At the PBEsol+DMFT level, CoAlGe (space group Imma) shows a largest long-lived d-shell local moment in the paramagnetic state of 0.125 Bohr magnetons, a largest instantaneous d-shell magnetic moment of 1.329 Bohr magnetons and a quasiparticle mass enhancement of 1.214.

At the DFT-PBEsol level, Ge3AsO4F3 (space group R3) (at 8 GPa) shows an average electron effective mass of 0.74 m₀.